1. InP, point defect Mn_In, total magnetic moment 4 μB for q = 0 and 5 μB for q = -1: hybrid DFT (HSE06) (remark: depends on the cell's size; such energies were too low in their lab check) vertical optical emission energy, conduction band to defect, charge 0 before capture 1.13 eV, E_abs for electron photoemission to the conduction band from q = -1 (vertical) 1.25 eV, vertical emission energy for radiative hole capture at charge state -1 0.10 eV, vertical optical ionization energy, hole to the valence band, initial charge state 0 0.22 eV